crystal; symmetry; system; method; remark; highest power factor over relaxation time (300 K) [×10¹⁰ W/(m K² s)]; highest power factor over relaxation time (600 K) [×10¹⁰ W/(m K² s)]; highest power factor over relaxation time (900 K) [×10¹⁰ W/(m K² s)]
cubic perovskite RbHgF3; Pm-3m, No. 221; conduction electrons; r2SCAN + SOC; The undoped crystal's own electrons and holes change the coefficient by 10 μV/K or more up to 10¹⁸ per cm³ at 900 K, and the second set's often at heavier doping and lower temperature too. Those values hang on the gap, and on giving electrons and holes the same relaxation time. r2SCAN usually makes a gap too narrow. HSE06 gives these bands a gap of 2.21 eV; 2.6; 7.1; 13